Calculated properties

| Formula | Symmetry | System | Functional | Remark | Result |
|---|---|---|---|---|---|
| HfTiVN₃ | P3m1 | - | r2SCAN+SOC | - | DOS within ~0.2 eV of EF 0.495 states/eV per atom |
| ScMo₂B₆ | P6/mmm | - | DFT (r2SCAN) | - | DOS within ~0.2 eV of EF 0.423 states/eV per atom |
| Ga3AlN2P2 | P3m1 | +0.75% uniaxial strain along [11-20] | vdW-DF-C09 | - | DOS within ~0.2 eV of EF 0.089 states/eV per atom |
| Mg₂CoZn₂Hg | C2/m | - | vdW-DF3-opt2 | - | DOS within ~0.2 eV of EF 0.502 states/eV per atom |
| VGeAs | I4mm | on the lattice of NbGeAs | DFT (PBEsol) | - | DOS within ~0.2 eV of EF 0.671 states/eV per atom; mean carrier speed at the Fermi energy 3.275 10⁵ m/s |
| Li₂NaZnF₆ | Fm3̄m | - | hybrid DFT (HSE06) | doubtful: the average over energy may be far from the value at the Fermi level itself, and can even change the other way | DOS within ~0.2 eV of EF 0.778 states/eV per atom |
| Pb₂CuZnO₄ | P4/mmm | - | OFR2 | - | DOS within ~0.2 eV of EF 0.106 states/eV per atom |
| MgLuScIn | F4̄3m | with the lattice vectors of MgLaScIn | DFT (PBEsol) | - | DOS within ~0.2 eV of EF 0.846 states/eV per atom; mean carrier speed at the Fermi energy 3.095 10⁵ m/s; Drude plasma energy ħω_p averaged over directions 3.145 eV; orientation-averaged ρλ product 18.08 10⁻¹⁶ Ω m² |
| ZrFe₄Pd | F4̄3m | - | DFT (PBEsol) | - | DOS within ~0.2 eV of EF 0.973 states/eV per atom; spin polarization near the Fermi level -20.97 %; maximum local spin moment 2.025 Bohr magnetons |
| C40 tantalum digermanide | - | - | optB88-vdW | - | DOS within ~0.2 eV of EF 0.370 states/eV per atom |
| VNbMoP3 | R3 | -1.6% biaxial strain in the (0001) plane | SOGGA | - | DOS within ~0.2 eV of EF 0.477 states/eV per atom; strain energy per atom 6.789 meV atom⁻¹; half-trace of the in-plane stress tensor (compression negative) -4.824 GPa |
| Ag₂AuSn₂ | P3m1 | under 3 GPa | revTPSS | doubtful: the cells may differ in a second way, such as a distortion that only some of them made, so their differences needn't come from the stated change | DOS within ~0.2 eV of EF 0.359 states/eV per atom |